Simulation summary

[BLYP] Sn3GeO4, 2D form (remark: doubtful: it includes the strain energy of another functional's geometry): enthalpy of mixing from the two-dimensional end members SnO and GeO of the same structure type = 37.10 meV per atom